Task: estimate the HSE06 on r²SCAN geometries result for an O atom (bonded to 1 In and 2 Ga; 2.91 Å from the defect) at an O vacancy holding one H (charge +1; as H on metal; the missing O was bonded to 3 In; nearest metals In at 2.0 Å, In at 2.2 Å, In at 2.3 Å, Ga at 3.2 Å and Zn at 3.6 Å) in amorphous InGaZnO4 of low density (4.75 g/cm³) (remark: such values missed their lab check; a learned potential made the glass).
Answer: quadrupole coupling C_Q of ¹⁷O 6.28 MHz